{"compound": "amorphous InGaZnO4 of low density (5.24 g/cm³)", "system": "Zn atom (bonded to 4 O; 2.21 Å from the defect) at an O vacancy (charge +2; the missing O was bonded to 1 In and 2 Zn; nearest metals Zn at 2.2 Å, In at 2.4 Å, Zn at 3.0 Å, Ga at 3.1 Å and Ga at 3.2 Å)", "method": "r²SCAN", "remark": "not checked against measurements; a learned potential made the glass; without the cell's charged background, about 0.2 eV higher per unit of positive charge; with the core hole its sign may differ", "initial-state Zn 1s binding-energy shift (relative to its element's mean in the defect-free film) [eV]": 0.78, "initial-state Zn 1s binding-energy shift (relative to the same atom without the defect) [eV]": 0.72}